HfSiO4 with a Nb3Ag metal gate
functional: r²SCAN with HSE06 band edges
remark: a learned potential made the glass; doubtful
p-type Schottky barrier height: 4.62 eV

Re/AlP(001) interface
functional: r²SCAN with HSE06 band edges
remark: this method failed a lab check: a barrier's change between two contacts on one III–V crystal; this method failed a lab check: a barrier's change between two nitrides or other such compounds on Si or Ge
n-type Schottky barrier height: 0.594 eV
p-type Schottky barrier height: 1.66 eV

Ta(111) on top of ZrMo2(111)
functional: r²SCAN+rVV10
interface separation energy: 5.48 J m⁻²
shortest interatomic distance across the interface: 2.58 angstrom
Φ(Ta) − Φ(ZrMo2): -0.766 eV

LaOCl on SbI3
functional: r²SCAN+rVV10 with HSE06 band edges
CBM of LaOCl relative to SbI3: 1.87 eV

P4/nmm BaHI(001) on I-42d CuGaSe2(110)
functional: r²SCAN+rVV10
interface separation energy: 0.165 J m⁻²
shortest interatomic distance across the interface: 3.61 angstrom
interface dipole: -0.0407 eV

Sb2Se3(101) on a RbLuSe2(10-11) substrate
functional: r²SCAN+rVV10 with HSE06 band edges
VBM of Sb2Se3 relative to RbLuSe2: -0.337 eV
CBM of Sb2Se3 relative to RbLuSe2: -1.65 eV

Ga4SnO8 (#12)
functional: hybrid DFT (HSE06)
calculated E_gap: 4.0 eV

Rb2O(111) on top of RbF(100)
functional: r²SCAN+rVV10
interface separation energy: 0.270 J m⁻²
shortest interatomic distance across the interface: 2.84 angstrom
interface dipole: -0.267 eV

Al(111) on top of LaCuO2(11-20), coincidence cell 4
functional: r²SCAN+rVV10
shortest interatomic distance across the interface: 1.76 angstrom
interface dipole: 1.98 eV

GaSb/InxGa1−xSb (x = 0.0625) heterojunction, coherently strained to (110)-oriented GaSb
functional: HSE06 + SOC
CBM of In0.0625Ga0.9375Sb relative to GaSb: -0.0512 eV
VBM of GaSb relative to In0.0625Ga0.9375Sb: -0.0324 eV
calculated band gap Eg of GaSb: 0.593 eV
calculated band gap Eg of In0.0625Ga0.9375Sb: 0.510 eV

TaSi2 on CdTe(110)
functional: DFT (r2SCAN)
interfacial energy: 1.55 J m⁻²

Ti2AlC(0001) on top of CsICl2(01-12)
functional: r²SCAN+rVV10
shortest interatomic distance across the interface: 2.44 angstrom
interface dipole: -0.810 eV

InOF(011) on a BaSiF6(10-10) substrate
functional: r²SCAN+rVV10 with HSE06 band edges
VBM of InOF relative to BaSiF6: 2.46 eV
CBM of InOF relative to BaSiF6: -4.71 eV

Ba on CdSe(10-10)
functional: r²SCAN with HSE06 band edges
remark: this method failed a lab check: a barrier's change between two contacts on one III–V crystal; this method failed a lab check: a barrier's change between two nitrides or other such compounds on Si or Ge
n-type Schottky barrier height: -0.441 eV
p-type Schottky barrier height: 1.86 eV

Pm-3n Nb3Te(111) on P4mm PbTiO3(100)
functional: r²SCAN+rVV10 with HSE06 band edges
remark: this method failed a lab check: a barrier's change between two metals on one substrate
n-type Schottky barrier height: 0.339 eV
p-type Schottky barrier height: 2.52 eV

F-43m InP(110) on Fd-3m Ge(100), fit 2
functional: r²SCAN+rVV10
shortest interatomic distance across the interface: 2.29 angstrom
interface dipole: -0.0338 eV

In0.9375Al0.0625As0.875Sb0.125/In0.625Al0.375As0.6875Sb0.3125 heterojunction, coherently strained to (001)-oriented GaSb
functional: HSE06 + SOC
CBM of In0.625Al0.375As0.6875Sb0.3125 relative to In0.9375Al0.0625As0.875Sb0.125: 0.494 eV
VBM of In0.9375Al0.0625As0.875Sb0.125 relative to In0.625Al0.375As0.6875Sb0.3125: -0.0105 eV
calculated band gap Eg of In0.9375Al0.0625As0.875Sb0.125: 0.250 eV
calculated band gap Eg of In0.625Al0.375As0.6875Sb0.3125: 0.734 eV

SbI3/HfS2 heterobilayer
functional: r²SCAN+rVV10 with HSE06 band edges
remark: this method failed a lab check: barrier for holes
VBM of HfS2 relative to SbI3: -0.413 eV

Zr2Se (#194)
functional: DFT (r2SCAN)
formation energy per atom: -1.0 eV atom⁻¹

HfS2/MoSe2 heterobilayer
functional: r²SCAN+rVV10
E_bind: 15.5 meV Å⁻²
interlayer separation: 3.47 angstrom
interface dipole: 0.0476 eV

SrNb2O6(101) on top of CuAlS2(101)
functional: r²SCAN+rVV10
interface separation energy: 1.13 J m⁻²
shortest interatomic distance across the interface: 1.75 angstrom
interface dipole: -1.31 eV

CaPdCu4 (#65)
functional: DFT (r2SCAN)
bulk modulus B0: 112 GPa

CaF2(111) on a K2O(111) substrate
functional: r²SCAN+rVV10 with HSE06 band edges
VBM of CaF2 relative to K2O: -6.92 eV
CBM of CaF2 relative to K2O: -0.647 eV

Zn2SiO4(21-31) on a Sb2Te3(0001) substrate
functional: r²SCAN+rVV10 with HSE06 band edges
VBM of Zn2SiO4 relative to Sb2Te3: -2.35 eV
CBM of Zn2SiO4 relative to Sb2Te3: 2.29 eV

Pm-3n Nb3Pt(100) on I4/mmm MoSi2(001)
functional: r²SCAN+rVV10
interface separation energy: 4.36 J m⁻²
shortest interatomic distance across the interface: 2.42 angstrom
Φ(Nb3Pt) − Φ(MoSi2): -0.843 eV

P42/mnm MgF2(101) on Fdd2 PdF4(010)
functional: r²SCAN+rVV10 with HSE06 band edges
VBM of MgF2 relative to PdF4: -0.990 eV
CBM of MgF2 relative to PdF4: 5.69 eV

Zn(0001)/AgInTe2(110) stack
functional: r²SCAN+rVV10 with HSE06 band edges
remark: this method failed a lab check: a barrier's change between two metals on one substrate
n-type Schottky barrier height: 0.256 eV
p-type Schottky barrier height: 0.541 eV

HfN on InGaAs2(110)
functional: DFT (r2SCAN)
interfacial energy: 1.44 J m⁻²

Ge3Te2Se (#156)
functional: r²SCAN+rVV10
bulk modulus B0: 39 GPa

F-43m GaN(110) on P63/mmc MoTe2(0001)
functional: r²SCAN+rVV10 with HSE06 band edges
VBM of GaN relative to MoTe2: -0.855 eV
CBM of GaN relative to MoTe2: 0.941 eV

ZnS0.1875Se0.8125/ZnS0.6875Se0.25Te0.0625 on Zn0.25Mg0.75S(001)
functional: HSE06 + SOC
CBM of ZnS0.6875Se0.25Te0.0625 relative to ZnS0.1875Se0.8125: 0.0742 eV
VBM of ZnS0.1875Se0.8125 relative to ZnS0.6875Se0.25Te0.0625: 0.0438 eV
calculated band gap Eg of ZnS0.1875Se0.8125: 2.46 eV
calculated band gap Eg of ZnS0.6875Se0.25Te0.0625: 2.58 eV

MgF2(110)/Cu(111) interface
functional: r²SCAN+rVV10
remark: this method failed a lab check: a work of adhesion's change between two substrates
work of interfacial separation per unit area: 0.560 J m⁻²
work of adhesion (capped at twice the metal surface energy): 0.562 J m⁻²
equilibrium wetting angle θeq: 134 deg